Simulation summary

* SiC [P63mc], recoiling Si atom, 4H polytype, on one of the polytype's inequivalent sites, bonded to 4 C, 192-atom cell at 0 K, kicked along [0.83 -1 0.17 -0.06], 51° from pointing at a bonded neighbour, on a line that passes 0.6 Å from the C atom 3.6 Å ahead, one trajectory after a recoil of 51.4 eV: r2SCAN molecular dynamics time of maximum E_pot 61.8 fs, distance between the recoiling atom and its original site at the time of maximum PE 3.58 Å, shortest C-C interatomic distance in the supercell during the trajectory 1.11 Å, minimum C–Si pair separation r_min attained in the simulation box 1.28 Å, shortest Si-Si interatomic distance in the supercell during the trajectory 1.62 Å
* diamond cubic Si, defect pair of a substitutional In impurity and an interstitial Fe atom (In_Si–Fe_i), charge 0, spin 3/2, about C2v symmetry, nucleus: Si with 4 Si at 2.35 to 2.36 Å, 5.95 Å from the atom with the most spin, mean of 2 alike: r2SCAN on HSE06 geometries (remark: the isotropic part lacks core polarization) Fermi-contact hyperfine coupling a for silicon-29 -5.08 MHz, anisotropic ²⁹Si hyperfine constant b (A∥ = a + 2b) -0.71 MHz
* gas-phase dissociative ionization e⁻ + Si(nPr)Cl → Si(nPr)⁺ + Cl + 2 e⁻: CCSD(T)//ωB97X-D3(BJ) (remark: not checked against measurements) Eth (thermochemical, 0 K) 11.20 eV
* reaction TiF(NH2)(g) → Ti(NH2)(g) + F(g): B2GP-PLYP-D3(BJ)//ωB97X-D3(BJ) (remark: not checked against measurements) bond dissociation energy D_0 6.52 eV
* bare (110) face of tungsten, tricarbonyl(trimethylenemethane)ruthenium adsorbed on a full inhibitor layer of (dimethylamino)trimethylsilane (bound by SiMe3(NMe2) → SiC5H14N* + ½ H2; 2.0 per nm²), less one molecule per cell,, in-plane cell area 1.48 nm²: r2SCAN+rVV10 (remark: not checked against measurements) molecular adsorption energy, E(surface + molecule) − E(surface) − E(molecule) -5.18 eV
* hexagonal YRh2Si [P6_3/mmc], after r2SCAN structural relaxation: LAK + Boltzmann transport with a constant mean free path (remark: not checked against measurements) transverse ordinary magnetoresistance Δρ/ρ0 (three-axis mean, B × mean free path = 100 T·nm) 5.5 %, transverse ordinary magnetoresistance Δρ/ρ0 (three-axis mean, B × mean free path = 1000 T·nm) 89 %, orbital Δρ∥/ρ0 averaged over three axes at Bℓ = 100 T·nm 2.7 %, orbital Δρ∥/ρ0 averaged over three axes at Bℓ = 1000 T·nm 27 %
* hexagonal ZnO [P6_3mc], substitutional Sc solute on the Zn site at the (0001) deformation fault (I2), charge state +1: PBEsol on r2SCAN geometries (remark: not checked against measurements) dopant segregation energy at the site closest to the fault plane, taken from the side of the polar fault with the lower dopant energy, negative values meaning segregation is favored 0.139 eV, dopant segregation energy at the most favorable site near the fault, taken from the side of the polar fault with the lower dopant energy, negative values meaning segregation is favored 0.010 eV
* gas-phase dissociative electron attachment e⁻ + HfMeCl2 → HfCl2 + CH3⁻: PBE0-D3(BJ)//ωB97X-D3(BJ) (remark: not checked against measurements) Eth (thermochemical, 0 K) 3.26 eV
* α-quartz SiO2, defect pair of Si-site Ga and an interstitial H atom (Ga_Si–H_i), net spin moment: 1 μB for charge -1, 0 μB for charge -2, metastable defect configuration for charge -2: HSE06 + one-dimensional multiphonon theory (remark: it has rearranged away from the named sites; one charge is never the lowest (negative U); the pair isn't bound at some charges; the repulsion is overstated; such values missed their lab check badly, and real capture can be far faster) electron-capture cross section of the -1 charge state at room temperature, direct multiphonon process 3e-20 cm², electron-capture cross section of the -1 charge state at 150 K, direct multiphonon process 3e-23 cm², electron-capture cross section of the -1 charge state at 450 K, direct multiphonon process 6.2e-19 cm², direct multiphonon rate coefficient for electron capture at room temperature into the defect with initial charge q = -1 5e-13 cm³/s, activation energy of the electron capture cross-section near 300 K, charge state -1 0.21 eV
* hydroxylated (-111) surface of monoclinic HfO2 with 2.3 terminal and 2.3 bridging OH groups per nm², Mo atom (in ClMoO2; bonded to 2 O and Cl, and to 2 O of the surface) of the adsorbed product of the step O-H* + MoO2Cl2 → O-MoO2Cl* + HCl, surface coverage 0.76 nm⁻²: HSE06 ΔSCF on r2SCAN+rVV10 geometries (remark: its lab check passed, but had no case like this; its calibration, in a metal, may not carry over; the product may have lower forms; less sure, as electrons probably drifted into a level that the hole pulls down; functionals disagree widely; less sure for a transition metal in a compound) Mo 3d5/2 binding energy (referenced to the vacuum level of the adsorbate-free surface, calibrated to one measured line) 238.67 eV
* monoclinic ZrO2, Zr-site Ti (TiZr), charge +1, spin 1/2, about C1 symmetry, nucleus: Zr with 7 O at 2.04 to 2.26 Å, 2.26 Å from the atom with the most spin: r2SCAN on HSE06 geometries (remark: hardly checked against measurements for such a metal; a lower, rearranged state exists; the isotropic part lacks core polarization; in a test radical the isotropic part was over 25% off the all-electron value) ⁹¹Zr dipolar hyperfine term T (A∥ = a_iso + 2T) 0.42 MHz
* regular Al-O bond near the interface of amorphous Al2O3 on cubic bixbyite (Ia3̄) In2O3(001), 0.4 Å into the amorphous Al2O3 from interface 1, total charge 0, reaction: Al-O + H2O → Al-OH + H-O: r2SCAN + transition-state theory with a kT/h prefactor (remark: one path at one site in one model; the bonds that change differ from those named; not checked against measurements) log10 kf (kf in s⁻¹, ZPE-corrected) at 125 °C -1.8, log10 kf (kf in s⁻¹, ZPE-corrected) at 400 °C 4.5, log10 k_−1 (k_−1 in s⁻¹, reverse step, ZPE-corrected) at 125 °C 2.2, log10 k_−1 (k_−1 in s⁻¹, reverse step, ZPE-corrected) at 400 °C 6.8
* β-phase Si3N4 (0001) surface functionalized with NH2 at 6.0 groups/nm² and NH at 6.0 groups/nm², etch step (*N)SnF3 + H2O(g) → *NH + SnF3(OH)(g) (H2O breaking the last Sn-N back bond; once the site has reacted with 2 HF; Sn in place of the reacting Si atom; the site also has a dative bond to *NH; the site also has a dative bond to *NH2), A_cell = 1.50 nm²: transition-state theory on rev-vdW-DF2//r2SCAN+rVV10 (remark: r2SCAN+rVV10 missed its lab check on barriers; the products lie above the transition state) log10 of the reaction rate per free site in s⁻¹ from the gas phase at 1 Torr and 25 °C -10.7, log10 of the reaction rate per free site in s⁻¹ from the gas phase at 1 Torr and 250 °C -5.3, log10 of the reaction rate per free site in s⁻¹ from the gas phase at 1 Torr and 600 °C -2.2, log10 of the elementary-step rate constant in s⁻¹ from the adsorbed state at T = 25 °C -8.1, log10 of the elementary-step rate constant in s⁻¹ from the adsorbed state at T = 250 °C 0.5, log10 of the elementary-step rate constant in s⁻¹ from the adsorbed state at T = 600 °C 5.2
* the aqueous cleavage of the Si-Br bond of SiH3-Br by HF2⁻, 3 further explicit waters, etchant at 1 mol/L, associative path: LC-ωPBE-D3(BJ)/SMD//B3LYP-D4 (remark: this method missed its lab check; the change with temperature is unreliable; rough, as its top isn't a saddle) log10 of the reaction rate per bond in 1/s from the Eyring equation at 80 °C with 1 M etchant 7.4
* gaseous ZrOI, name: iodooxozirconium: r2SCAN-D4//ωB97X-D3(BJ) (remark: not checked against measurements) ionization energy without geometry relaxation 7.10 eV, adiabatic ionization energy (AIE) 7.08 eV, EA (adiabatic) 1.54 eV
* the product complex of the gas-phase ligand exchange TiBr4 + Zn(C2H5)2 → Ti(C2H5)Br3 + Zn(C2H5)Br, singlet: ωB97X-D3(BJ) Ti–Br distance (bond broken in the reaction) 2.64 Å, Mayer bond order (MBO) of the Ti–Br bond cleaved during the reaction 0.61, Zn–C distance (bond broken in the reaction) 4.95 Å, Mayer bond order (MBO) of the Zn–C bond cleaved during the reaction 0.00, Ti-C internuclear distance for the bond formed in going from reactants to products 2.03 Å, Mayer bond order of the Ti–C bond formed in the reaction 1.14
* aqueous cleavage of the Si-Si bond of SiH2(OH)-SiH2CH3 (a cluster model of carbon-doped silicon) by HF, 3 additional explicit H₂O, etchant at 1 mol L⁻¹, associative reaction path: r2SCAN-D4/SMD//B3LYP-D4 (remark: this method missed its lab check) reactant-complex free energy at 25 °C, referenced to the free reactants 16.8 kJ mol⁻¹, Gibbs free energy change for forming the intermediate adduct from the separated reactants at 25 °C 55.4 kJ mol⁻¹, G_TS2 − ΣG(isolated reactants) at 25 °C (cleavage of the Si–Si bond and transfer of H) 97.3 kJ mol⁻¹, Gibbs free energy change from the separated reactants to the product complex at 25 °C -97.0 kJ mol⁻¹
* P on Se's site in free-standing monolayer 1T-ZrSe2: r2SCAN+rVV10 (remark: depends on the cell's size; not checked against measurements) formation energy when neutral (from black P and solid Se) 2.20 eV
* the aqueous reaction HF + H16Si10 (SMILES [SiH2]1[SiH]2[SiH2][SiH]3[SiH2][SiH]1[SiH2][SiH]([SiH2]2)[SiH2]3) → H15FSi10 (SMILES F[Si]12[SiH2][SiH]3[SiH2][SiH]([SiH2][SiH]([SiH2]3)[SiH2]1)[SiH2]2) + H2, undissociated molecules at 1 mol/L in pure water, no explicit solvent: r2SCAN-D4/SMD//B3LYP-D4 (remark: checked against only a few measurements; the continuum hydrates HF too weakly) Gibbs free energy of reaction at 25 °C -75.1 kJ mol⁻¹
* SiH2OC(CH3)(CHC(CH3)(O))(ads) → SiHOC(CH3)(CHC(CH3)(O))(ads) + H(ads) on CoSi2(110) (Co/Si-terminated): harmonic transition-state theory on optB88-vdW//rev-vdW-DF2 (remark: the same calculation in rev-vdW-DF2 missed its lab check on barriers) log10(k1/s⁻¹), forward step, T = 200 °C 12.0, log10(k1/s⁻¹), forward step, T = 300 °C 12.3, log10(k1/s⁻¹), forward step, T = 400 °C 12.4, log10 of the reverse rate constant in s⁻¹ at 300 °C, per site at unit coverages 13.1
* gaseous CrOBr3, name: tribromooxochromium: ωB97M-V without VV10//ωB97X-D3(BJ) permanent electric dipole moment 0.63 D
* gas-phase electron-impact dissociative ionization Cr(OH)2 + e⁻ → OH⁺ + Cr(OH) + 2e⁻: B2GP-PLYP-D3(BJ)//ωB97X-D3(BJ) (remark: not checked against measurements) Eth (thermochemical, 0 K) 17.11 eV
* amorphous In-Ga-Zn oxide (In:Ga:Zn = 1:3:6), O atom (bonded to 2 Ga and 1 Zn at 1.79 to 1.96 Å), defect-free, quenched sample 1: HSE06 on r2SCAN geometries (remark: such values missed their lab check; a learned potential made the glass) ¹⁷O quadrupole coupling constant (C_Q) 5.08 MHz
* adsorbate-free Cu (111) facet, surface Cu atom (bonded to 9 Cu, and to N of the adsorbate; 0.2 Å above the adsorbate-free surface's top heavy atom) beside intact adsorbed BuNH2, surface coverage 1.14 nm⁻²: RPBE ΔSCF on r2SCAN+rVV10 geometries (remark: its lab check passed, but had no case like this) binding energy of the Cu 2p3/2 photoemission line (zero at the Fermi level, calibrated using one measured line) 932.52 eV, Cu 2p3/2 binding energy shift relative to the substrate peak -0.29 eV